Compound & Symmetry & System & Theory & Remark & Result \\
\hline
gas-phase reaction SiHEt3 → SiEt3 + H & - & - & r2SCAN-D4//PBE0-D3(BJ) & - & bond dissociation enthalpy, ΔH_298 374.6 kJ/mol \\
diamond cubic Si & Fd-3m & defect pair of a lattice vacancy and substitutional tellurium, Q = +1, S = 1/2, point group ~Cs & PBEsol on HSE06 geometries & - & net spin magnetization summed over all Si sites 0.99 electrons; net spin magnetization summed over all Te sites 0.01 electrons \\
Al & Fm-3m & (001) top surface, current along [110], single crystal with fully diffuse surfaces & r2SCAN + a Boltzmann size-effect model & - & electrical resistivity as a 5 nm thin film at 295 K 7.88 uOhm cm; electrical resistivity as a 10 nm thin film at 295 K 5.29 uOhm cm; electrical resistivity as a 20 nm thin film at 295 K 3.79 uOhm cm \\
alpha-quartz SiO2 & P3_221 & magnesium atom occupying a silicon lattice site, most stable configuration of each charge state & HSEsol & not checked against measurements & min eig(P_ij), elastic dipole tensor, q = -2, E_F − E_VBM = 0 (positive for expansion) 0.3 eV; second-largest principal value of the elastic dipole tensor P_ij at q = -2 with the Fermi level at the valence band edge (positive sign for expansion) 0.9 eV; elastic dipole tensor, max. principal value (q = -2, E_F at VBM, > 0 for expansion) 7.4 eV \\
a-Al2O3 with an OH site density of 7.2 sites/nm² & - & reaction TiCl4 → TiCl3* + Cl*, surface cell area 1.11 nm² & rev-vdW-DF2//r2SCAN+rVV10 & r2SCAN+rVV10 missed its lab check on barriers; an unconfirmed saddle; one patch of a glass that a learned potential made; other bonds change too; the saddle may be that of another motion; the slab has a lower form & activation barrier from the adsorbed state 0.36 eV; transition-state energy relative to the separated reactants -0.91 eV \\
wurtzite AlN containing 16.7 at.% scandium relative to total cations & - & (0001)-oriented film at +1% biaxial strain, single Al40Sc8N48 special quasirandom structure, monodomain & LDA & not checked against measurements & e33 2.50 C/m2; e31 -0.72 C/m2; e15 -0.25 C/m2; substrate-clamped piezoelectric coefficient (e31,f) -2.08 C/m2 \\
L12 HfRh3 & - & structure optimized with r2SCAN & HSE06 + Boltzmann transport with a constant mean free path & the same calculation in r2SCAN missed its lab check & low-field Hall coefficient R_0 at T = 295 K 1.62 ×10⁻¹⁰ m³/C \\
gaseous PtI3 & - & name: platinum triiodide & ωB97M-V//ωB97X-D3(BJ) & not checked against measurements; a ground state's spin is unsure & adiabatic ionisation energy to the rearranged cation 8.67 eV \\
Σ25 (534)[11-2] symmetric tilt grain boundary in rock-salt TiN & - & - & r²SCAN & - & largest interstitial void radius, measured to the nearest nucleus 1.98 Å \\
subsurface interstitial F under the Si-terminated tetragonal MoSi2(112) surface & - & 1.2 F atoms/nm², most stable site 2.15 to 4.3 Å deep & rev-vdW-DF2 & - & F z-coordinate relative to the top atoms of the clean slab (positive towards vacuum) -5.01 Å; shortest F–Si distance 1.80 Å; shortest F–Mo distance 2.15 Å; Bader charge of the fluorine atom -0.92 e \\
a-HfO2/a-InGa3Zn2O8 interface with a nearby oxygen vacancy & - & 2.6 Å into the amorphous InGa3Zn2O8 from interface 2, total charge +2, reaction: H in the O vacancy + H on a nearby anion → the vacancy + H2 & r2SCAN + transition-state theory with a kT/h prefactor & one path at one site in one model; the reactants have a lower arrangement; not checked against measurements & log10 of the ZPE-corrected forward rate constant in s⁻¹ at 125 °C 8.0; log10 of the ZPE-corrected forward rate constant in s⁻¹ at 400 °C 10.2 \\
K_i in a-C:H with 36 at.% H & - & Fermi level at the middle of the band gap & DD-PBE0 on r2SCAN geometries & not checked against measurements; the glass is a bond-switching model & equilibrium charge state 1 e \\
amorphous InGaZnO4 & - & O atom (bonded to 2 In and 1 Ga; to 1 In and 2 Ga without the defect; 3.38 Å from the defect) at interstitial H (charge -1; as a hydroxyl; nearest metals Ga at 2.3 Å, In at 2.4 Å, Ga at 2.4 Å, Ga at 2.6 Å and In at 3.0 Å) & HSE06 on r2SCAN geometries & such values missed their lab check; a learned potential made the glass; metals trap two of the electrons, and in HSE06 such forms are almost never as stable as charge +1; includes a lasting rearrangement of the glass; the sign means little, as η is near 1 & ¹⁷O QCC (C_Q) 5.44 MHz \\
amorphous oxide with a metal composition of In:Ga:Zn = 3:1:1 & - & O atom (neighbours Ga at 1.80 Å (which has 4 O), Zn at 1.94 Å (4 O), In at 2.12 Å (5 O); 2.45 Å from the defect) at interstitial H (charge -1; as H on metal; nearest metals Ga at 1.6 Å, Ga at 2.1 Å, Ga at 3.1 Å, In at 3.2 Å and In at 3.2 Å) & LAK ΔSCF on r2SCAN geometries & not checked against measurements; a learned potential made the glass; usually not the lowest form at this charge; without the cell's charged background, about 0.2 eV higher per unit of positive charge & O 1s chemical shift in binding energy, referenced to the average of all O sites in the defect-free film -0.50 eV \\
gas-phase dissociation GeMe2(vinyl) → GeMe(vinyl) + CH3 & - & - & B2GP-PLYP-D3(BJ)//ωB97X-D3(BJ) & not checked against measurements & bond dissociation energy (BDE) at 0 K 1.96 eV \\
amorphous oxide with a metal composition of In:Ga:Zn = 1:1:4 & - & Zn atom (bonded to 5 O; to 4 O without the defect; 2.63 Å from the defect) at interstitial H (charge +1; as a hydroxyl; nearest metals Ga at 2.5 Å, Zn at 2.5 Å, Zn at 2.5 Å, Zn at 2.6 Å and Zn at 2.9 Å) & LAK on r2SCAN geometries & such values missed their lab check; a learned potential made the glass & C_Q(⁶⁷Zn) 19.0 MHz \\
the gas-phase dissociative electron attachment e⁻ + HfOF → HfF + O⁻ & - & - & B2GP-PLYP-D3(BJ)//ωB97X-D3(BJ) & not checked against measurements & thermodynamic threshold (T = 0 K) 6.02 eV \\
gas-phase reaction SeHEt → Se + C2H6 & - & - & PBE0-D3(BJ) & not checked against measurements & ΔrH(298 K) 160.3 kJ/mol; reaction entropy at 298 K and 1 bar 100 J/(mol K) \\
AbA-BaB-stacked bilayer of Janus H-WSTe (Te-W-S, bottom to top) on WSe2 & - & stacking sequence read from the bottom up, capital letters denote anions, lattice-matched by strain & optB86b-vdW & not checked against measurements; sensitive to the choice of valence shells & interlayer separation measured between the facing planes of atoms 3.325 Å \\
gaseous Ge(SiH3)4 & - & name: tetrakis(silyl)germane & r2SCAN-D4//ωB97X-D3(BJ) & this method's mean absolute error is over its lab check's limit & vertical ionization potential 9.27 eV \\
CoSi2 & Fm-3m & free-standing 0.61 nm thick (111) film, 6 atomic layers, both faces Si-terminated and cut 0.77 Å above the next Co layer, with 8.2 Cl atoms/nm² adsorbed in an ordered layer on the top face, 300 K, current along [1-21] & r²SCAN & not checked against measurements & ballistic Landauer conductance per width 4.25 G₀/nm; G_ballistic/A 0.537 ×10¹⁵ S/m²; ballistic conductance per unit area relative to bulk 0.661; electrical conductivity normalized to the bulk value for the same constant relaxation time 0.668; ballistic conductance relative to the clean film along the same crystal direction 0.518 \\
gas-phase dissociative electron attachment e⁻ + Hacac → CH3CCHC(O)CH3 + OH⁻ & - & parent molecule: acetylacetone (enol) & ωB97M-V//ωB97X-D3(BJ) & not checked against measurements & thermodynamic threshold (T = 0 K) 3.47 eV \\
the gas-phase dissociative electron attachment e⁻ + IF2 → IF⁻ + F & - & - & ωB97M-V//ωB97X-D3(BJ) & not checked against measurements & thermodynamic threshold (T = 0 K) -0.09 eV \\
the reaction cyclo[CCHCH(O)CHCH]* + O* → cyclo[CCCH(O)CHCH]* + OH* on Ru(10-11) & - & - & rev-vdW-DF2 & not checked against measurements & reaction energy relative to isolated adsorbed species, without coadsorbate interactions 0.84 eV \\